With r2SCAN meta-GGA, we obtain for the arsenic–calcium complex (As(N)–Ca(Ga)) in alpha-GaN (charge +3, atom: Ca with 6 N at 2.21 to 2.49 Å, 4 Ga at 2.47 to 2.82 Å and 1 As at 2.62 Å, part of the defect) a ground-state q_Bader(Ca) of 1.35 e.